Simulation summary

When a polar o-phase (Pca21) Hf0.5Zr0.5O2 (001) film with 6 layers of metal ions and vacuum on both sides (polar axis ∥ c, Hf–Zr alternating planes, 1×2 cell, 2(OH⁻ on +P face + H⁺ on −P face), 1 Mg on Hf and 1 V_O per 53 Å² cell, dopants away from both surfaces in the middle layers) is calculated with r2SCAN+rVV10 (remark: not checked against measurements; the doped film is only metastable), the mean CN_eff(Mg) is 5.5, the average nearest-neighbor bond length of Mg is 2.064 Å, the average atoms-in-molecules (AIM) charge on magnesium is 1.69 e, the min. V_O–Mg spacing is 3.24 Å and the mean per-bond change in bond vector at large distances from the dopants is 0.09 Å.
We ran r2SCAN+rVV10 on a free-standing (001) film of 6 cation layers cut from monoclinic (P21/c) HfO2 (2×1 cell, bare, doped with 1 Mg for Hf and 1 O vacancy per 53 Å² cell, dopants in the second cation layer) (remark: not checked against measurements) and found that its mean CN_eff(Mg) is 4.9, its average nearest-neighbor bond length of Mg is 2.007 Å, its average atoms-in-molecules (AIM) charge on magnesium is 1.68 e, its min. V_O–Mg spacing is 2.18 Å and its mean per-bond change in bond vector at large distances from the dopants is 0.09 Å.